First-principles data

| crystal | system | theory | remark | result |
|---|---|---|---|---|
| the gas-phase reaction Nb(CH3O)5 → Nb(CH3O)4 + CH3O | - | RPBE//PBE0-D3(BJ) | not checked against measurements | molar reaction enthalpy at 298 K 317.3 kJ/mol |
| amorphous indium gallium zinc oxide with an atomic ratio of In:Ga:Zn = 1:2:1 | O atom (neighbours Ga at 1.83 Å (which has 4 O), Ga at 1.86 Å (5 O), In at 2.13 Å (5 O)), pristine, quenched model 3, 1 eV broadening, energies calibrated against the measured ZnO peak | r2SCAN with a full core hole | not checked against measurements; a learned potential made the glass | O K-edge XAS peak cross-section (1st of 2 peaks) 1.13 Mb; peak absorption cross section at the oxygen K edge (2nd peak out of 2) 1.07 Mb |
| gaseous AlF(OH)⁻ | singlet, anion of: fluoro(hydroxo)aluminium | ωB97X-D3(BJ) | - | vibrational zero-point energy 0.405 eV |
| gas-phase ion-pair formation e⁻ + Si(OMe)3(OtBu) → Si(OMe)3⁺ + OtBu⁻ + e⁻ | - | B2GP-PLYP-D3(BJ)//ωB97X-D3(BJ) | not checked against measurements | thermochemical onset at 0 K 9.59 eV |